Calculations on perovskite BaZrO3 ((110) film at +2% biaxial strain, space group Ibam, pseudocubic axes a ≤ b, single domain at 0 K and fixed strain) with LDA (remark: not checked against measurements) yield a mean static permittivity of 60.0, a static permittivity normal to the film of 46.9, a static permittivity along a of 54.2, a static permittivity along b of 55.5 and a static permittivity along c of 70.3.

With transition-state theory on rev-vdW-DF2//r2SCAN+rVV10, we obtain for the reaction IMe → C5H7N2* + H* (by C-H scission; IMe = 1,3-dimethylimidazol-2-ylidene) on Ru(0001) (clean surface) (1.01 nm² surface unit cell, gas-phase pressure of 10 Pa) (remark: this method missed its lab check on sticking probabilities; assumes that the H is carried off) a log10 of the net rate per site in s⁻¹, ignoring competing reactions (150 °C) of 4.4, a log10 of the net rate per site in s⁻¹, ignoring competing reactions (250 °C) of 4.4, a log10 of the net rate per site in s⁻¹, ignoring competing reactions (350 °C) of 4.3 and a log10 of the net rate per site in s⁻¹, ignoring competing reactions (450 °C) of 4.3.

Calculations on HN(CH₃)₂ adsorbed at the (011) face of IrSi with Si termination (axis convention b < a < c) with rev-vdW-DF2 (remark: this method missed its lab check on binding energies) yield a harmonic free energy of adsorption at 10 Pa (200 °C) of -0.39 eV, a harmonic free energy of adsorption at 10 Pa (300 °C) of -0.13 eV and a harmonic free energy of adsorption at 10 Pa (400 °C) of 0.12 eV.

Calculations on Os_Al–Al_i defect pair in Os₂Al₃ (space group I4/mmm, #139) (lowest-energy structure identified) with r2SCAN + dilute-defect thermodynamics with r2SCAN vibrations (remark: not checked against measurements; uses lower magnetic states in which it wasn't relaxed) yield a log10 of the equilibrium concentration per lattice site at 400 °C (stoichiometric crystal) of -48.9, a log10 of the equilibrium concentration per lattice site at 400 °C (0.2 at.% excess Al) of -53.8 and a log10 of the equilibrium concentration per lattice site at 400 °C (0.2 at.% excess Os) of -44.0.